DFT results

Compound  Space group  Case  Method  Remark  Highest Γ-point phonon frequency [cm-1]
La<sub>6</sub>LuScO<sub>2</sub>  Fm-3m, no. 225  under biaxial strain of -1% in the (001) plane  MACE-MPA-0 (machine-learned potential)  without LO-TO splitting  283
FrCs<sub>3</sub>I<sub>4</sub>  Cmmm, no. 65  -  N12  without LO-TO splitting  58
ordered Cd<sub>0.75</sub>Zn<sub>0.25</sub>Se  R3m, no. 160  -  DFT (PBEsol)  without LO-TO splitting  220
Hf<sub>4</sub>AgCu  P4/mmm, no. 123  -  DFT (PBEsol)  without LO-TO splitting  161
HfSiGe<sub>2</sub>O<sub>8</sub>  Cmm2, no. 35  -  r2SCAN meta-GGA  without LO-TO splitting  882
Pb2Zn2S3Te  Pm  -  DFT (PBEsol)  without LO-TO splitting  331
pyrochlore Lu<sub>2</sub>V<sub>2</sub>O<sub>7</sub>  Fd-3m, no. 227  +2.4% [110] uniaxial strain  r2SCAN meta-GGA  without LO-TO splitting  764
La<sub>2</sub>InSn<sub>3</sub>Al<sub>4</sub>  Amm2, no. 38  -  MACE-MPA-0 (machine-learned potential)  without LO-TO splitting  245
cadmium selenide  R3m, no. 160  -  Stillinger-Weber (force field)  without LO-TO splitting  260
Hf<sub>2</sub>GaSb<sub>3</sub>  P-4m2, no. 115  at p = 3 GPa  DFT (PBEsol)  without LO-TO splitting  213
In<sub>2</sub>GaTe<sub>2</sub>Se  P-3m1, no. 164  -  DFT (PBEsol)  without LO-TO splitting  131
Mg<sub>2</sub>AsH  R-3m, no. 166  -  PET-OMat-S (machine-learned potential)  without LO-TO splitting  685